First-principles data

r2SCAN meta-GGA run on FeCoAlB (F-43m, No. 216) finished: density = 6.77 g/cm³, energy above competing phases = 500 meV/atom, cohesive energy = 4.70 eV/atom, states at Fermi level = 0.43 per eV per atom
r²SCAN+rVV10 run on MnIn31As31Te (R3m, No. 160) finished: density = 5.58 g/cm³, energy above competing phases = 6 meV/atom, cohesive energy = 3.22 eV/atom, states at Fermi level = 0.00 per eV per atom
r2SCAN meta-GGA run on YTi2O4 (Cmcm) finished: density = 5.36 g/cm³, energy above competing phases = 123 meV/atom, cohesive energy = 6.77 eV/atom
r2SCAN meta-GGA run on Ca6CoVN6 (R3, No. 146) finished: density = 3.32 g/cm³, energy above competing phases = 96 meV/atom, cohesive energy = 4.68 eV/atom
r²SCAN+rVV10 run on Hg5Cd12GeSe6S12 (Cm, No. 8), spin-paired calculation finished: density = 5.75 g/cm³, cohesive energy = 2.69 eV/atom
r²SCAN+rVV10 run on Rb3SbTe3 (P213, No. 198) finished: density = 4.14 g/cm³, energy above competing phases = -53 meV/atom, cohesive energy = 2.77 eV/atom
DFT (PBEsol) run on Hf6NbN8 (Fm-3m, No. 225) finished: density = 11.96 g/cm³, energy above competing phases = 31 meV/atom, states at Fermi level = 0.27 per eV per atom
r2SCAN meta-GGA run on Ba3As14 (R-3m, No. 166) finished: density = 1.96 g/cm³, energy above competing phases = 154 meV/atom, cohesive energy = 3.14 eV/atom
optB86b-vdW run on beta-RhBi2 finished: density = 11.31 g/cm³, energy above competing phases = -56 meV/atom, states at Fermi level = 0.24 per eV per atom; vs measured: RhBi2 (arsenopyrite, P21/c): density 11.79 g/cm³ (298 K)
r2SCAN meta-GGA run on RbMgSb (P63/mmc, No. 194) finished: density = 3.40 g/cm³, energy above competing phases = 117 meV/atom, cohesive energy = 2.29 eV/atom
r2SCAN meta-GGA run on Ag8CuV7F48 (C2/m, No. 12) finished: density = 3.86 g/cm³, energy above competing phases = 23 meV/atom, cohesive energy = 3.99 eV/atom, states at Fermi level = 0.00 per eV per atom
vdW-DF-cx run on Na2BaBi3TcO13 (P-3, No. 147) finished: density = 5.92 g/cm³, energy above competing phases = 26 meV/atom
r2SCAN meta-GGA run on Li11Mg2Ga5Al6O24 (P1, No. 1) finished: density = 3.36 g/cm³, energy above competing phases = 26 meV/atom, cohesive energy = 5.23 eV/atom
r2SCAN meta-GGA run on Gd3YO6 (R-3, No. 148) finished: density = 7.00 g/cm³, energy above competing phases = 15 meV/atom, cohesive energy = 7.07 eV/atom
r2SCAN meta-GGA run on HfPt11B3 (P-6m2, No. 187) finished: density = 18.49 g/cm³, energy above competing phases = 103 meV/atom, cohesive energy = 6.22 eV/atom, states at Fermi level = 0.46 per eV per atom
r2SCAN meta-GGA run on RbAcTa2O7 (P4/mmm, No. 123) finished: density = 7.58 g/cm³, energy above competing phases = 6 meV/atom, cohesive energy = 6.86 eV/atom